SrBiO2Cl (Cmcm)
functional: DFT-r2SCAN
mean vibrational wavenumber of the Sr sublattice: 131 1/cm
mean vibrational wavenumber of the Bi sublattice: 119 1/cm
mean vibrational wavenumber of the O sublattice: 400 1/cm
mean vibrational wavenumber of the Cl sublattice: 109 1/cm

half-Heusler HfPdSn (F-43m)
functional: DFT-r2SCAN
mean vibrational wavenumber of the Hf sublattice: 121 1/cm
mean vibrational wavenumber of the Pd sublattice: 157 1/cm
mean vibrational wavenumber of the Sn sublattice: 144 1/cm

Y2WO6 (yttrium oxytungstate) (P42/mnm)
functional: DFT-r2SCAN
mean vibrational wavenumber of the Y sublattice: 181 1/cm
mean vibrational wavenumber of the W sublattice: 188 1/cm
mean vibrational wavenumber of the O sublattice: 428 1/cm

Cs2CuBr4 (dicesium tetrabromocuprate) (Pnma)
functional: r2SCAN+rVV10
mean vibrational wavenumber of the Cs sublattice: 51 1/cm
mean vibrational wavenumber of the Cu sublattice: 154 1/cm
mean vibrational wavenumber of the Br sublattice: 86 1/cm

Sr2Ni(SeO3)3 (P-1)
functional: r2SCAN+U
mean vibrational wavenumber of the Sr sublattice: 126 1/cm
mean vibrational wavenumber of the Ni sublattice: 209 1/cm
mean vibrational wavenumber of the Se sublattice: 259 1/cm
mean vibrational wavenumber of the O sublattice: 419 1/cm

La3AgGeTe7 (P63)
functional: r2SCAN+rVV10
mean vibrational wavenumber of the Ag sublattice: 89 1/cm
mean vibrational wavenumber of the La sublattice: 96 1/cm
mean vibrational wavenumber of the Ge sublattice: 181 1/cm
mean vibrational wavenumber of the Te sublattice: 100 1/cm

BaAg2SnSe4 (I222)
functional: r2SCAN+rVV10
mean vibrational wavenumber of the Ag sublattice: 74 1/cm
mean vibrational wavenumber of the Ba sublattice: 75 1/cm
mean vibrational wavenumber of the Sn sublattice: 145 1/cm
mean vibrational wavenumber of the Se sublattice: 132 1/cm

MgTiSiO5 (Cc)
functional: DFT-r2SCAN
mean vibrational wavenumber of the Mg sublattice: 286 1/cm
mean vibrational wavenumber of the Ti sublattice: 313 1/cm
mean vibrational wavenumber of the Si sublattice: 587 1/cm
mean vibrational wavenumber of the O sublattice: 483 1/cm

MgMnTeO6 (P312)
functional: r2SCAN+U
mean vibrational wavenumber of the Mg sublattice: 258 1/cm
mean vibrational wavenumber of the Mn sublattice: 358 1/cm
mean vibrational wavenumber of the Te sublattice: 256 1/cm
mean vibrational wavenumber of the O sublattice: 493 1/cm

Ca2(CN2)F2 (P-3m1)
functional: DFT-r2SCAN
mean vibrational wavenumber of the Ca sublattice: 223 1/cm
mean vibrational wavenumber of the C sublattice: 856 1/cm
mean vibrational wavenumber of the N sublattice: 563 1/cm
mean vibrational wavenumber of the F sublattice: 276 1/cm

rock-salt caesium iodide
functional: r2SCAN+rVV10
mean vibrational wavenumber of the Cs sublattice: 52 1/cm
mean vibrational wavenumber of the I sublattice: 51 1/cm

MgGa2SiAs4 (I-42m)
functional: DFT-r2SCAN
mean vibrational wavenumber of the Mg sublattice: 262 1/cm
mean vibrational wavenumber of the Ga sublattice: 167 1/cm
mean vibrational wavenumber of the Si sublattice: 341 1/cm
mean vibrational wavenumber of the As sublattice: 176 1/cm